Crystal & Space group & System & Method & Remark & True compressive stress (at 14% compressive strain) [GPa] & True compressive stress (at 16% compressive strain) [GPa] & True compressive stress (at 18% compressive strain) [GPa] & True compressive stress (at 20% compressive strain) [GPa] & True compressive stress (at 22% compressive strain) [GPa] \\
\hline
carborundum & F-43m, #216 & under [110] uniaxial compressive stress & DFT-PBEsol & past the first instability in r2SCAN & 89.3 & 104.0 & 115.2 & 118.7 & 115.1 \\